With HSE12s, we obtain for PbCdSn2SeS3 (Cm) a calculated lowest direct band-gap energy E_dir of 0.976 eV.
With v2-sregTM, we obtain for Sr2MgNbO6 (C2/m) a calculated E_gap of 0.00 eV.
With PET-MAD-S 1.6 (machine-learned potential), we obtain for MgRb2Br2Cl2 (I4/mmm, #139) an average volume per atom of 30.8 Å3/atom.
Calculations on ordered Sn0.4Ge0.6Se0.4Te0.6 (R-3m, #166) with DFT-PBEsol yield a N(E) within ~0.2 eV of EF of 0.040 states/eV per atom.
Calculations on MnLa3Sb5 (P6_3/mcm, #193) with PET-OMat-S (machine-learned potential) yield a Hill-averaged shear modulus GH of 17.15 GPa, a polycrystalline Young's modulus (Hill) of 45.65 GPa, a stiffness matrix element C11 of 75.32 GPa, a stiffness matrix element C12 of 46.01 GPa, a stiffness matrix element C13 of 21.66 GPa and a stiffness matrix element C33 of 78.13 GPa.
With rev-vdW-DF2, we obtain for Ti3STe5 (P3m1, #156) (+1% biaxial strain in the (0001) plane) a N(E) within ~0.2 eV of EF of 0.521 states/eV per atom, a ΔE vs. the undeformed cell of 1.344 meV atom⁻¹ and a mean in-plane stress σ∥ (positive = tensile) of 0.925 GPa.
Calculations on PtSnHfS6 (P312, #149) with r2SCAN+rVV10 yield an average volume per atom of 22.1 Å3/atom.
Calculations on BiY2FeO6 (R3) with DFT (LDA) (remark: not the ground state) yield a calculated E_gap of 0.39 eV.
Calculations on FeWTa2 (P4/mmm, #123) (no spin) with r2SCAN-L (remark: doubtful: it includes the strain energy of another functional's geometry) yield a total energy with respect to the ferromagnetically initialised solution of 183.0 meV per Fe atom.
With AM05, we obtain for Sc2Au (I4/mmm) a formation energy from the elements of -0.48 eV per atom.
With PET-OMat-S (machine-learned potential), we obtain for CoSr2N2O8 (C2/m, #12) (at 4 GPa) an average volume per atom of 12.7 Å3/atom.
Calculations on a freestanding sheet of bismuth(III) oxyiodide (+0.75% biaxial strain in its plane) with WC yield a hole effective mass mh* harmonically averaged over directions of 0.499 m0.
With PET-MAD-S 1.6 (machine-learned potential), we obtain for Fr2AgCl6 (Fm-3m) (remark: without LO-TO splitting) a highest-frequency Γ mode without LO–TO splitting of 260 cm⁻¹.
Calculations on GeI3 (R-3, #148) with HSE06+D3 yield a calculated E_gap of 2.89 eV.
With rev-vdW-DF2, we obtain for Sn2TeO6 (P-31m, #162) a stiffness matrix element C33 of 30.70 GPa, a stiffness matrix element C44 of 7.89 GPa and a νH of 0.261.
Calculations on CaOF (C2/m) with SevenNet-0 (machine-learned potential) yield a B0 of 68 GPa.
Calculations on β-tungstia (Pbcn, #60) (+3.6% uniaxial strain along [001]) with PBEsol0 yield a calculated E_gap of 3.46 eV. As measured, unstrained WO3 (monoclinic, P21/c) has a band gap of 2.8 eV.
Calculations on BaLaFeNbO6 (I-4) with DFT-HSE06 yield a net spin moment of 0.40 μB/atom.
Calculations on vanadium monotelluride (Cmcm, #63) with HSE12s yield a maximum site-projected spin moment of 2.527 μ_B.
Calculations on rock-salt cadmium(II) selenide (+1.5% uniaxial strain along [001], other dimensions held) with WC yield a N(E) within ~0.2 eV of EF of 0.331 states/eV per atom and a mean Fermi velocity ⟨vF⟩ of 4.019 10⁵ m/s.
Calculations on ZnPt2Ge2 (P-3m1, #164) (at 8 GPa) with DFT-r2SCAN yield a N(E) within ~0.2 eV of EF of 0.368 states/eV per atom.
Calculations on Mo3Ti (R-3m, #166) (+3% biaxial strain in the (11-20) plane) with DFT-r2SCAN yield a N(E) within ~0.2 eV of EF of 0.777 states/eV per atom, a mean Fermi velocity ⟨vF⟩ of 5.393 10⁵ m/s, a ΔE vs. the undeformed cell of 26.52 meV atom⁻¹ and a mean in-plane stress σ∥ (positive = tensile) of 8.737 GPa.
Calculations on ordered Sc0.5In0.5N (P3m1, #156) (-3.6% uniaxial strain along [0001]) with DFT-r2SCAN yield an average transverse strain of 1.180 %.
With rev-vdW-DF2, we obtain for Pb2GeBr6 (R-3m, #166) an average volume per atom of 33.8 Å3/atom.
Calculations on ordered Ga0.5Al0.5Sb (Pmm2, #25) with DFT-PBEsol yield a formation energy from the elements of -0.11 eV per atom.
Calculations on C10H6F6N2O2 (P-1, #2) (at 6 GPa) with r2SCAN+D3(BJ) yield an electron band mass of 1.67 m0.
With vdW-DF-cx, we obtain for ordered CdSn0.5Ge0.5As2 (Aem2, #39) (remark: doubtful: it includes the strain energy of another functional's geometry) a formation energy from the elements of -0.02 eV per atom.
Calculations on Ag3Mn (Pm-3m, #221) with DFT-HSE06 (remark: not the ground state) yield a calculated E_gap of 0.00 eV.
Calculations on ordered Mg0.25Cd0.25Hg0.5Se (P3m1, #156) (-2% biaxial strain in the (0001) plane) with DFT-r2SCAN yield an out-of-plane strain normal to (0001) of 1.810 %.
With SOGGA, we obtain for MgSr2Cl6 (C2/m, #12) (remark: doubtful: it includes the strain energy of another functional's geometry) a formation energy from the elements of -2.22 eV per atom.
With DFT-HSE06, we obtain for In2Ga3P4Sb (Cm) (+2.4% uniaxial strain along [010], other dimensions held) a calculated lowest direct band-gap energy E_dir of 1.389 eV.
With MACE-MPA-0 (machine-learned potential), we obtain for Al7Cu2Ni3Co2 (Amm2, #38) (-3% biaxial strain in the (010) plane) an average volume per atom of 11.7 Å3/atom.